DFT results

compound  space group  case  method  remark  result
monoclinic PdTi₂Si₂  C2/m  Sn on the Si site (next to 3 Pd, 1 Si and 5 Ti), on 1 of 12 sublattice sites  hybrid DFT (HSE06)  -  DOS within ~0.4 eV of EF 0.404 states/eV per atom
monoclinic ordered Ba₀.₅Sr₁.₅Zn  C2/m  neutral Zn monovacancy (site 1 of 2), 36 atoms/cell  HSE12s  -  DOS within ~0.4 eV of EF 1.042 states/eV per atom
rhombohedral Pd₅Pt₃  R3̄m  neutral Pd monovacancy (site 1 of 3), 32 atoms/cell  DFT (r2SCAN)  -  DOS within ~0.4 eV of EF 1.506 states/eV per atom
HfPt4Ni3  C2/m  Fe substituting for Ni (next to 4 Ni and 8 Pt), 1 in 12  DFT (r2SCAN)  -  DOS within ~0.4 eV of EF 0.707 states/eV per atom; spin polarization near EF -41.56 %; total magnetic moment per cell 13.73 μ_B; largest atomic spin magnetic moment 3.466 μ_B
orthorhombic Sn₄Ag₁₁Ni  Pmm2  Au on the Ag site (site 1 of 7), on 1 of 22 sublattice sites  OFR2  -  DOS within ~0.4 eV of EF 0.333 states/eV per atom
Ru3Pt4NiAl4  Cm  neutral Al vacancy (next to 3 Al, 4 Pt and 3 Ru), 36-atom cell  DFT (r2SCAN)  -  DOS within ~0.4 eV of EF 0.700 states/eV per atom
2H-NbTe2  P63/mmc  neutral Te interstitial, 24-atom cell  mBEEF  -  DOS within ~0.4 eV of EF 0.429 states/eV per atom
orthorhombic Al₆CoRh₃Ru₂  Fmmm  -  DFT-PBEsol  doubtful  DOS within ~0.4 eV of EF 0.299 states/eV per atom